Calculated properties

Within LDA, monoclinic Sn2MnTe4 (C2/m) (parallel spins) is found to have a N(E) within ~0.4 eV of EF of 0.520 states/eV per atom, a spin polarization P close to the Fermi level of 4.57 % and a maximum spin magnetic moment on a single atom of 3.413 Bohr magnetons.
Within rSCAN, tetragonal RbKCu2C4 (P-4m2) (pressurized to 6 GPa) is found to have an electron effective mass m* of 0.27 m0.
CaRhO6Br (P312) (-1.2% biaxial strain in the (0001) plane) was studied in HSE (remark: doubtful: two programs disagree under PBEsol), where its mean distance to the closest neighbouring atom equals 1.879 Å.
Within TM, Li2AgTaSeS3 (Cm) (Cm order with 50% unlike pairs) (remark: doubtful: it includes the strain energy of another functional's geometry) is found to have a heat of formation of -0.70 eV atom⁻¹.
triclinic AlAsO4 (P1) was studied in MGGAC (remark: doubtful), where its hole effective mass (harmonic mean over directions) equals 7.103 m0.
rhombohedral MnZrO3 (R3c) was studied in rigid-ion Morse (force field), where its atomic volume equals 12.4 Å³ per atom.
rhombohedral TiNb2Ru4Al (R-3m) (under biaxial strain of -1% in the (0001) plane) was studied in HSE, where its N(E) within ~0.2 eV of EF equals 0.200 states/eV per atom, its energy difference ΔE with respect to the unstrained lattice equals 4.138 meV atom⁻¹ and its average of the two in-plane principal stresses (tension taken as positive) equals -4.686 GPa.
tetragonal CsTlRuBr6 (P4/nmm) was studied in r²SCAN, where its atomic volume equals 32.2 Å³ per atom.